Calculated properties

Task: estimate the r2SCAN+U result for Na12Co4O(CO3)8Cl3 (#2).
Answer: V/N 12.9 Å3/atom